cubic Sc-Al compound ScAl [Pm3̄m, cubic], isolated [111] nanowire with a diameter of 1.26 nm, made, longitudinal transport at 300 K, one 38-atom Al₁₉Sc₁₉ unit per period
functional: r²SCAN
remark: not checked against measurements; partly reconstructed from the ideal cut; magnetic here, unlike the bulk, perhaps spuriously; functionals differ widely on its moments
ballistic conductance (Fermi level shifted by -0.2 eV): 3.71 G₀
ballistic conductance (Fermi level shifted by -0.1 eV): 4.30 G₀
ballistic conductance (Fermi level shifted by +0.1 eV): 2.07 G₀
ballistic conductance (Fermi level shifted by +0.2 eV): 3.39 G₀

cubic hafnium mononitride [Fm3̄m, cubic], isolated [111] nanowire with a diameter of 0.61 nm, made, longitudinal transport at 300 K, one 20-atom Hf₁₀N₁₀ unit per period
functional: RPBE on rescaled r2SCAN geometries
remark: not checked against measurements; partly reconstructed from the ideal cut; another spin state competes
ballistic conductance (Fermi level shifted by -0.2 eV): 0.318 G₀
ballistic conductance (Fermi level shifted by -0.1 eV): 0.255 G₀
ballistic conductance (Fermi level shifted by +0.1 eV): 0.407 G₀
ballistic conductance (Fermi level shifted by +0.2 eV): 0.689 G₀